Simulation summary

formula  space group  case  theory  remark  mean distance from Bi to its nearest neighbour [Å]
Fe3CuBi2Sb2Te4  P1, no. 1  2 + 2 superlattice  r2SCAN meta-GGA  not the ground state  2.684